First-principles data

Crystal	Space group	System	Method	Remark	Work function Φ [eV]	lab value
Ni	-	(0001) film, about 12 Å thick, with Co for the outermost Ni	DFT (PBEsol)	-	5.28	-
rock-salt TiN	Fm-3m	(001) surface, 10.5 Å film	DFT (PBEsol)	-	2.95	TiN (Fm-3m): work function 4.7 eV
TiSi2	-	(001)-oriented film, around 7 angstroms thick, outermost silicon swapped out for tungsten	DFT (PBEsol)	-	4.98	-
AlB2-type HfB2	P6/mmm	(11-20) surface, 9.4 Å film	r2SCAN meta-GGA	-	4.31	HfB2 (P6/mmm): work function 3.6 eV (298 K)
TaNbN	P3m1	(11-20) surface, 7.7 Å film	PW91	-	3.12	-
RuCo3Ni2	Pmmm	(110) surface, 4.1 Å film	r2SCAN meta-GGA	doubtful	5.03	-
(010) CaZn3Se4 surface	Amm2	t_film = 10.1 Å	DFT (PBE)	-	4.66	-
HfPtGe2	Pmn21	(100) surface, 5.7 Å film	r2SCAN meta-GGA	-	4.44	-
(111) L12 AlFe3 surface	-	t_film = 6.2 Å	DFT (PBEsol)	-	4.96	-
NbN	-	(11-20)-oriented film, around 9 angstroms thick, outermost niobium swapped out for hafnium	DFT (PBEsol)	-	4.15	-
WSi2	-	(110)-oriented film, around 11 angstroms thick, outermost tungsten swapped out for tantalum	DFT (PBEsol)	-	3.87	-
(11-20) TaHgS2 surface	R-3m	t_film = 6.6 Å	DFT (PBEsol)	-	4.96	-
(110) CuAsN2 surface	I-42d	t_film = 9.6 Å	SCAN	-	5.32	-
(100) Hf3ZrN4 surface	Imm2	t_film = 7.8 Å	DFT (PBE)	-	3.34	-
(100) LaCo2Ge2 surface	I4/mmm	t_film = 8.0 Å	r2SCAN meta-GGA	-	4.07	-
(110) FeCoPd2 surface	Pmmm	t_film = 4.4 Å	PW91	-	4.76	-
(110) CuAl7 surface	Pmmm	t_film = 6.8 Å	DFT (PBEsol)	-	3.99	-
(110) WMoGe2Si2 surface	C2/m	t_film = 12.2 Å	DFT (PBE)	-	4.90	-
(10-10) HfN surface	P63/mmc	t_film = 5.5 Å	DFT (PBEsol)	-	3.32	HfN (Fm-3m): work function 3.7 eV
(10-10) VN surface	P63/mmc	t_film = 4.8 Å	RPBE	-	3.94	VN (Fm-3m): work function 3.56 eV
TiGe	P63/mmc	(0001) surface, 10.1 Å film	DFT (PBE)	-	4.61	-
(10-10) Zr3CN2 surface	P-3m1	t_film = 8.5 Å	DFT (PBEsol)	-	3.63	-
(001) ε-FeSi surface	-	t_film = 11.0 Å	SCAN	doubtful	4.65	-
(110) MoGeSi surface	I4mm	t_film = 11.6 Å	DFT (PBEsol)	-	4.27	-
(101) RhPb2 surface	I4/mcm	t_film = 4.4 Å	optB88-vdW	-	4.18	-
(010) TaWO4 surface	Cmmm	t_film = 7.1 Å	DFT (PBE)	-	5.23	-
(110) ScTaGa2As2 surface	F222	t_film = 8.8 Å	PBE+rVV10L	-	4.02	-
(110) fluorite-type AuIn2 surface	-	t_film = 9.2 Å	DFT (PBEsol)	-	4.36	-
TaTiS2Se2	C2/m	sheet, 1 layer	DFT (PBE)	-	5.17	-
CaSiTe3	R3m	2D sheet, 2L	optB88-vdW	doubtful	4.94	-
(110) ZrTaC2 surface	P4/mmm	t_film = 6.9 Å	DFT (PBEsol)	-	3.23	-
β-LiAl	Fd-3m	(110) surface, 20.2 Å film	DFT (PBEsol)	-	4.08	-